First-principles data

Cl substituting for Rh at the Σ3 (111)[1-10] symmetric tilt grain boundary in RhAl with the CsCl structure, one solute per 0.61 nm² of GB, occupying the Rh site that is most compressed by r2SCAN (remark: not checked against measurements) -> segregation energy from a substitutional site in bulk RhAl (negative if bound) -1.97 eV